compound	symmetry	case	functional	result
cubic intermetallic Nb4W5	Im-3m	face: (4 3 1)	r2SCAN meta-GGA	weighted surface energy γ̄ (Wulff shape) 2.92 J/m^2; Wulff shape flatness 1; elongation of the equilibrium morphology 1; sphericity of the equilibrium crystal shape 0.94; 5 nm particle formation energy 0.347 eV per atom
rhombohedral zirconium nitride (Zr3N2)	R-3c	-	r2SCAN meta-GGA	crystallographic density Dx 6.93 g/cc; decomposition energy ΔEd (compound minus competing phases) 31 meV per atom; cohesive energy Ec 6.91 eV per atom; electronic DOS g(EF) 0.38 per eV per atom
hexagonal intermetallic LaTh3Al8	P6/mmm	-	r2SCAN meta-GGA	crystallographic density Dx 6.08 g/cc; decomposition energy ΔEd (compound minus competing phases) 7 meV per atom; cohesive energy Ec 4.71 eV per atom; electronic DOS g(EF) 0.37 per eV per atom
tetragonal LiIn2AsTeSe	P-4m2	-	r2SCAN+rVV10	B0 39 GPa
tetragonal La6Zn2O6Te2Se3	I-4m2	-	r2SCAN meta-GGA	B0 71 GPa
trigonal platinum telluride (Pt7Te13)	P3	-	r2SCAN+rVV10	B0 48 GPa
orthorhombic CsLiZnAl2Te5(0 1 0) surface	P222_1	-	HSE06, as a correction to r2SCAN+rVV10	ionisation energy calculated with HSE06 2.03 eV; EA (HSE06, most stable surface) -0.04 eV
monoclinic Cs2RbAl2AsSe3(1 0 -1) surface	P2_1/m	-	band alignment in G0W0 (on r2SCAN's bands)	G₀W₀ ionisation potential (IP) 3.76 eV; E_vac − E_CBM (G0W0, most stable face) 0.57 eV
Mg2SnSe4	P4122	-	r2SCAN+rVV10	ΔHf -1.00 eV per atom
monoclinic cobalt copper germanide (Co3CuGe4)	Pm	-	r2SCAN meta-GGA	calculated band gap Eg 0.00 eV
orthorhombic cadmium palladium tin oxide (CdPdSn2O7)	Cmcm	-	r2SCAN+rVV10	ΔHf -1.43 eV per atom
orthorhombic intermetallic EuAu2In4	Pnma	-	r2SCAN meta-GGA	shear modulus G 27 GPa; E-modulus 73 GPa
Cs2(SH)(SeH)	Pm	-	r2SCAN+rVV10	atomic volume 31.1 Å3/atom
Ta2NbC3	P63/mmc	interstitial H	r2SCAN meta-GGA	Eb of one added H atom -1.09 eV; volume occupied by a single inserted H atom 2.2 Å³; M_tot(host cell + one H atom) − M_tot(host cell) 0.00 Bohr magnetons
rhombohedral intermetallic W3Mo3Al2(10-14) surface	R32	-	r2SCAN meta-GGA	surface energy γ 3.13 J/m^2
orthorhombic cesium copper tantalum selenide (Cs2CuTaSe4)	Fddd	-	r2SCAN+rVV10	weighted surface energy γ̄ (Wulff shape) 0.27 J/m^2; dominant facet family's share of the equilibrium crystal shape (ECS) area 43 %; Wulff shape flatness 1.23; elongation of the equilibrium morphology 2.11; sphericity of the equilibrium crystal shape 0.82; 5 nm particle formation energy -1.080 eV per atom